Calculated properties

PET-OMAD-S (machine-learned potential) gives monoclinic Pb$_{3}$Zn$_{2}$Sn$_{3}$S$_{8}$ [Cm, monoclinic] a formation energy of -0.49 eV/atom.

HSE06 predicts that rhombohedral W$_{6}$AgSe$_{8}$ [R$\bar{3}$, rhombohedral] has a volume of 21.0 Å³/atom.

r²SCAN predicts that trigonal Ti$_{4}$W$_{5}$ [P$\bar{3}$m1, trigonal] (-2% (10$\bar{1}$0) biaxial strain) has a density of states within about 0.2 eV of the Fermi level of 1.135 states/eV per atom, an energy relative to the unstrained cell of 12.96 meV/atom and a mean in-plane stress, positive in tension of -6.521 GPa.

MACE-MPA-0 (machine-learned potential) predicts that Ta3Mn2Pd [P4/mmm] has a bulk modulus of 207 GPa.

HSE06 gives monoclinic CaSF$_{6}$ [C2/m, monoclinic] a calculated smallest direct gap of 5.396 eV and a median energy of the optical transitions of 10.23 eV.

TPSS gives trigonal Pb$_{3}$S$_{2}$Te [P$\bar{3}$m1, trigonal] (ordered, space group P$\bar{3}$m1, 17% unlike pairs) (remark: doubtful: it includes the strain energy of another functional's geometry) an energy relative to the P-3m1 order with 33% unlike pairs of 0.979 meV/atom.

RPA@r2SCAN gives Bi2Se2S [R3m] (remark: doubtful: it includes the strain energy of another functional's geometry) a formation energy of -0.42 eV/atom.

MACE-MPA-0 (machine-learned potential) gives tetragonal Ti$_{4}$CoAu$_{3}$ [P4/mmm, tetragonal] an elastic constant C44 of 49.94 GPa, a Poisson's ratio (Hill average) of 0.387, a longitudinal speed of sound in a polycrystal of 4.033 km/s, a transverse speed of sound in a polycrystal of 1.732 km/s and an elastic Debye temperature of 230.8 K.

r²SCAN predicts that cubic WNi$_{3}$ [Pm$\bar{3}$n, cubic] has a bulk modulus of 268 GPa.

PBEsol gives monoclinic SrCaPd$_{2}$Ga$_{4}$Si$_{2}$ [C2, monoclinic] a volume of 18.4 Å³/atom.

HSE06 gives orthorhombic Pb$_{3}$CdSe$_{4}$ [Amm2, orthorhombic] a calculated band gap of 0.91 eV.

HSE12s+SOC gives orthorhombic RuP$_{4}$ [C222$_{1}$, orthorhombic] a calculated smallest direct gap of 1.883 eV. Measurements on RuP4 (r, CdP4 type, P21/c) find a band gap of 0.38 eV (powder, 300 to 500 K, thermal gap, twice the resistivity activation energy, resistivity vs temperature).

PBEsol predicts that Sr2CaIrSe6 [P21/c] has a volume of 25.8 Å³/atom.

EV93 gives rhombohedral NiPbH$_{6}$ [R$\bar{3}$m, rhombohedral] a mean electronic relative permittivity of 7.478, a long-wavelength refractive index (mean over directions) of 2.735 and a birefringence (extraordinary less ordinary index) of 0.049.

DD-r2SCANH predicts that rhombohedral Lu$_{2}$MoWN$_{6}$ [R3, rhombohedral] has an onset of strong absorption (10 per μm) of 2.371 eV, a reflectance at 589 nm of 35.91 %, a refractive index at 589 nm of 3.991, an extinction coefficient at 589 nm of 0.005, a refractive index at 193 nm of 2.241 and an extinction coefficient at 193 nm of 1.493.

LDA gives monoclinic BaTl$_{4}$Sb$_{2}$ [C2/m, monoclinic] a density of states within about 0.2 eV of the Fermi level of 0.412 states/eV per atom.